Formula; Symmetry; Theory; Computed bandgap [eV]
monoclinic Cd4STeSe2; Pc; r²SCAN+SOC; 1.04
rhombohedral MgLaNS; R3m; WC; 2.20